Simulation summary

At the DFT-HSE06 level, a native carbon interstitial next to sulfur replacing carbon in 4H-SiC (4H polytype, charge +1, spin 1/2, on the hexagonal site of C, about C1 symmetry, nucleus: Si with 4 C at 1.86 to 1.89 Å, 2.25 Å from the atom with the most spin) (remark: the isotropic part lacks core polarization) shows a ²⁹Si principal hyperfine coupling constant (smallest in magnitude) of -22.9 MHz, a ²⁹Si hyperfine parameter A_2 (principal values ordered by magnitude) of -25.6 MHz and a ²⁹Si principal hyperfine coupling constant of largest magnitude of -30.6 MHz.